We ran GGA-PBEsol on NiV₅ in Cmmm, orthorhombic and found that its bulk modulus K is 206 GPa.
When HfZrN2 in C2/m is calculated with GGA-PBEsol, the bulk modulus K is 275 GPa.
When Pb₂Co₃Ir₃Mn₃Si in Imm2, orthorhombic is calculated with MACE-MPA-0 (machine-learned potential) (remark: doubtful: it relaxed to a cell whose proportions differ from the given one's by over 8%), the bulk modulus K is 175 GPa.
We ran GGA-PBEsol on RuFeSrO₆ in P312, trigonal (remark: doubtful) and found that its bulk modulus K is 107 GPa.
When Al₆Pt₂W₃Nb in R3m, rhombohedral is calculated with GGA-PBEsol, the bulk modulus K is 202 GPa.
When Ca₂SrBaSb₂O in Imm2, orthorhombic is calculated with GGA-PBEsol, the bulk modulus K is 40 GPa.
We ran PET-MAD-S 1.6 (machine-learned potential) on In₂ScN₃ in Immm, orthorhombic and found that its bulk modulus K is 186 GPa.
We ran MACE-MPA-0+D3(BJ) (machine-learned potential) on Hg₃ZnSr₄O₈ in R-3m, rhombohedral and found that its bulk modulus K is 62 GPa.
When Fe₂VTiTa₂ in C2/m, monoclinic is calculated with HSE, the bulk modulus K is 224 GPa.
When Ni₂Co₄Fe in R3m, rhombohedral is calculated with MEAM (force field), the bulk modulus K is 220 GPa.
We ran Stillinger-Weber (force field) on Hg₇Cd₅S₁₀Se₂ in Pm, monoclinic and found that its bulk modulus K is 63 GPa.
We ran PET-OMat-S (machine-learned potential) on NiCo₃Ti₂SiGe₃ in P1, triclinic and found that its bulk modulus K is 153 GPa.
We ran MACE-MPA-0 (machine-learned potential) on CuNaRbP in P2₁/m, monoclinic and found that its bulk modulus K is 18 GPa.
When MgCa₅ in P4/mmm, tetragonal is calculated with GGA-PBEsol, the bulk modulus K is 20 GPa.
When Ag₂Li₄NaKI₈ in Cm, monoclinic is calculated with PET-MAD-S 1.6 (machine-learned potential), the bulk modulus K is 14 GPa.
We ran GGA-PBEsol on In₃PtSc₄ in P4/mmm, tetragonal and found that its bulk modulus K is 81 GPa.